First-principles data

Within r2SCAN, Nb6MnGa2 (space group P-62m) is found to have a site-averaged Mn spin moment m_s in atom-centred spheres of 1.30 Bohr magnetons. triclinic C26H20B2F8N8Pd (space group P-1) was studied in r2SCAN+rVV10, where its effective mass of holes in a direction inclined at 13° to [01−1] equals 1.0 m0, its effective mass of holes in a direction inclined at 10° to [111] equals 3.7 m0 and its hole effective mass at 29 degrees from the direction perpendicular to the bc plane equals 17 m0. orthorhombic SnNiTe (space group Pca21) was studied in r2SCAN, where its ratio of absorption cross-section to particle volume for a small sphere suspended in water at wavelengths of 400 to 700 nm equals 9.7 μm²/μm³ and its ratio of absorption cross-section to particle volume for a small sphere suspended in water at wavelengths of 700 to 1350 nm equals 2.6 μm²/μm³. Within r2SCAN+U, rhombohedral NiTlK2F6 (space group R-3) is found to have a m* of holes parallel to the (001) plane of 1.8 m0. Within HSE06, monoclinic HgTlLiF4 (space group P21/m) is found to have a calculated minimum direct band gap of 3.64 eV, a calculated band-gap energy (incl. SOC) of 3.44 eV and a calculated lowest direct energy gap with spin–orbit effects of 3.61 eV. Within r2SCAN+rVV10, monoclinic Sc2La3Se7 (space group C2/m) is found to have an average Bader charge of La of 1.79 e, an average Bader charge of Sc of 1.76 e and an average Bader charge of Se of -1.27 e. Within r2SCAN, tetragonal AlNi14Ge (space group P4/mmm) is found to have an average Bader charge of Ni of -0.16 e, an average Bader charge of Al of 2.04 e and an average Bader charge of Ge of 0.19 e. Within r2SCAN, Sr2Pt3Ga4Sn (space group P-4m2) is found to have a position of the reflectivity dip of 720 nm and a reflectivity at the dip wavelength of 57 %.